{"compound": "CsIr₄GaAl₂Ge", "space_group": "P4/nmm, tetragonal", "method": "r²SCAN+rVV10", "compression modulus [GPa]": 63}
{"compound": "Ba₂CoSi", "space_group": "R3m, rhombohedral", "method": "r²SCAN", "compression modulus [GPa]": 14}
{"compound": "NbW₂B", "space_group": "Cmcm, orthorhombic", "method": "r²SCAN", "compression modulus [GPa]": 300}
{"compound": "TiV₂MoO₁₀", "space_group": "P2₁, monoclinic", "method": "r²SCAN+U", "compression modulus [GPa]": 39}